Computed values

compound; symmetry; system; method; remark; magnetic moment [μB/atom]
cubic Laves phase Co2Zr; -; at the lattice parameters of ZrCr2; PBEsol; doubtful; 0.4
NbV2TiO8; Cmmm, #65; -; SCAN; -; 0.2